Simulation summary

DFT (r2SCAN) run on ZnPd₂Ta (#123) finished: bulk modulus = 189 GPa
r²SCAN+rVV10 run on Sn₃CaS₄ (#6) finished: bulk modulus = 44 GPa
DFT (r2SCAN) run on LiZn13 (Fm-3c) finished: bulk modulus = 81 GPa
DFT (r2SCAN) run on AlPtMn (#194) finished: bulk modulus = 153 GPa